DFT results

PBE0 predicts that F incorporated on the O sublattice next to Zr incorporated on the Hf sublattice in monoclinic hafnium oxide has a binding energy (positive if they attract) (F_O(+1) + Zr_Hf(0) → F_O–Zr_Hf(+1)) of 0.02 eV, a binding energy (positive if they attract) (F_O(0) + Zr_Hf(0) → F_O–Zr_Hf(0)) of 0.36 eV and a binding energy (positive if they attract) (F_O(0) + Zr_Hf(-1) → F_O–Zr_Hf(-1)) of 0.32 eV.
r2SCAN predicts that a (102)-oriented surface of orthorhombic FeZnCu4Ge2S8 [Amm2] (terminated by ZnGeS2 over Cu2S2, from the bulk band edges) has an ionization potential of 5.31 eV.
r2SCAN gives Al incorporated on the Zn sublattice next to the Zn vacancy in zinc oxide a lowest energy found relative to the nearest pair (charge -1, 4.56 Å apart) of 0.38 eV.
r2SCAN with HSE06 band edges predicts that a Sb interstitial in monoclinic indium antimonate [P2_1/c] has a unpaired electrons (charge +5) of 0.00, a unpaired electrons (charge +4) of 1 and a unpaired electrons (charge +3) of 0.00.
r2SCAN gives a (10-10)-oriented surface of hexagonal GaPtZr [P-62c] (terminated by Zr over Pt2Ga2) a work function of 4.21 eV.
r2SCAN with HSE06 band edges predicts that the Na vacancy in triclinic NaCa2Si3O9H [P-1] (remark: further charges may be stable) has a transition level above valence band (0/-1) of 1.91 eV and a transition level below conduction band (0/-1) of 4.85 eV.
r2SCAN predicts that a (110)-oriented surface of tetragonal Al2GaCo3 [P4/mmm] (terminated by Al2GaCo3 over Al2GaCo3) has an outer atoms move out from slab middle (Ga) of 0.20 Å, an outer atoms move out from slab middle (Al) of 0.04 Å and an outer atoms move out from slab middle (Co) of -0.04 Å.
r2SCAN+rVV10 with HSE06 band edges gives interstitial Cd in wurtzite CdS [P63mc] (remark: further charges may be stable) an emission width at 300 K (hole capture at charge +1) of 0.40 eV.
RPA+ on r2SCAN's orbitals gives F diffusing interstitially in gallium antimonide (-1 charge state) (remark: not checked against measurements) a migration barrier (in all three dimensions) of 0.72 eV.
r2SCAN+rVV10 with HSE06 band edges gives Mg on Cd's site in MgCd3S4 [P-43m] (in the growth that favours it most) a formation energy with Fermi level in mid gap of 0.07 eV.
r2SCAN+U predicts that a random alloy of Ni2Si0.25Ge0.75O4 [Fd-3m] has a mean nearest neighbour distances (Si–O) of 1.66 Å and a mean nearest neighbour distances (Ge–O) of 1.78 Å.
r2SCAN gives a dilute In solute in C54 TiGe2 [Fddd] (remark: it replaces Ge; with a chemical potential of 0.0 eV for the replaced atom) a heat of solution from its element of 0.77 eV.
r2SCAN+rVV10 with HSE06 band edges predicts that vanadium incorporated on the Mg sublattice in tetragonal ordered Mg0.2Cd0.8Se [I-4] has a transition level above valence band (+2/+1) of 0.05 eV, a transition level below conduction band (+2/+1) of 1.89 eV, a transition level above valence band (+1/0) of 1.64 eV and a transition level below conduction band (+1/0) of 0.30 eV.
r2SCAN+U predicts that a (100)-oriented surface of tetragonal VTaO4 [I4_1md] (terminated by O over TaVO2) has a surface energy of 1.09 J/m2.
r2SCAN gives a (100)-oriented surface of monoclinic Y6As3PSe2 [C2/m] (terminated by Y2AsSe over Y2AsP) an outer atoms move out from slab middle (Y) of -0.12 Å, an outer atoms move out from slab middle (Se) of 0.10 Å and an outer atoms move out from slab middle (As) of 0.09 Å.
r2SCAN predicts that a (100)-oriented surface of tetragonal Pt5Co3 [P4/mmm] (terminated by a half layer of Co2Pt2 over CoPt3) has a moment within spheres of topmost atoms (Co) of 2.22 μB and a moment within spheres of topmost atoms (Pt) of 0.16 μB.
r2SCAN with HSE06 band edges predicts that K on the Cd site in orthorhombic CdK2O2 [Pbcn] (remark: further charges may be stable) has a zero phonon line (electron capture at charge 0) of 1.44 eV, a relaxation energy (electron capture at charge 0) of 0.71 eV, a mean phonon energy (electron capture at charge 0) of 34 meV, a lower bound on the Huang Rhys factor (electron capture at charge 0) of 21.2, a classical barrier to nonradiative capture (electron capture at charge 0) of 0.18 eV and an emission peak if radiative (electron capture at charge 0) of 0.72 eV.
r2SCAN predicts that a random alloy of AlNb0.75Ta0.25O4 [C2/m] has a formation energy of -3.12 eV/atom.
r2SCAN with HSE06 band edges gives Sb vacancy in K2ZnSb(SH)S3 [P-1] (in equilibrium with the phases into which the crystal would decompose) (remark: further charges may be stable) a formation energy with Fermi level at valence band top (charge -3) of 8.02 eV.
DD-RSH-CAM gives Be on Ga's site in wurtzite GaN [P63mc] a transition level above valence band (0/-1) of 1.09 eV and a transition level below conduction band (0/-1) of 2.54 eV. In experiments on GaN (P63mc), the defect level above the valence band is 0.113 eV (for Be, acceptor, -/0 transition, Ga site, photoluminescence) and the defect level above the valence band is 250 meV (for Be, acceptor).
r2SCAN+rVV10 with HSE06 band edges gives S on O's site in C12H10Dy2O16 [P-1] (site 2i at 0.19 0.44 0.43, in equilibrium with the phases into which the crystal would decompose) a formation energy with Fermi level in mid gap of 1.20 eV.
HSE06 predicts that a (0001)-oriented surface of rhombohedral BaAl2O7B2 [R32] (terminated by a half layer of Ba over O3B, from the bulk band edges) has an ionization potential of 5.21 eV.
HSE06 gives Mg incorporated on the In sublattice next to Mg incorporated on the In sublattice in bixbyite indium oxide [Ia-3] a binding energy (positive if they attract) (Fermi level at mid-gap) of 0.29 eV, a binding energy (positive if they attract) (Fermi level at the conduction band's bottom) of -0.43 eV and a binding energy (positive if they attract) (between neutral defects) of 1.37 eV.
r2SCAN with HSE06 band edges gives Cl incorporated on the O sublattice in orthorhombic lanthanum indate (4c site (0.46, 0.25, 0.61), most favorable growth conditions for this defect) a formation energy with Fermi level in mid gap of 1.79 eV.
r2SCAN predicts that a (100)-oriented surface of cubic Laves phase Ir2Yb (terminated by 2 Ir over Yb and, on the other side, terminated by Yb over 2 Ir) has a mean surface energy of 2.14 J/m² and a mean tensile surface stress averaged over directions of 2.4 N/m.
r2SCAN+U predicts that the neutral P vacancy in iron phosphate-II (P-rich regime) has a unrelaxed formation energy of 15.96 eV and a change of net moment of 1 μB.
r2SCAN gives a (11-20)-oriented surface of 3R-silver gallium oxide (terminated by AgGaO2 over AgGaO2) a surface energy of 1.12 J/m2.
r2SCAN with HSE06 band edges gives Cu on the Ag site in rhombohedral Cu3AgO2 [R-3m] (growth conditions giving the lowest defect formation energy) (remark: Its formation energy is below zero at every Fermi level, so either the crystal takes up this defect in bulk, or a competing phase that would limit it isn't listed) a formation energy with Fermi level in mid gap of -0.12 eV.
r2SCAN gives the (110) surface of HgF2 [Fm-3m] (ending in half a plane of HgF2 over HgF2, from the bulk band edges) an electron affinity of 6.31 eV.
r2SCAN predicts that a (301)-oriented surface of monoclinic Ti5N2 [C2/c] (terminated by Ti0.5N0.5 (out of Ti3N2) over a half layer of Ti, a half layer of Ti, Ti2.5N1.5 (out of Ti3N2) and Ti) has a work function of 3.00 eV.
r2SCAN with HSE06 band edges gives the Sr vacancy in orthorhombic SrSi6N8 [Imm2] (growth conditions giving the lowest defect formation energy) a formation energy with Fermi level at valence band top (charge -2) of 8.47 eV.
r2SCAN gives a (10-10)-oriented surface of hexagonal Al3AgSc3Si2 [P-62m] (terminated by Sc over Si) a surface energy of 1.33 J/m2.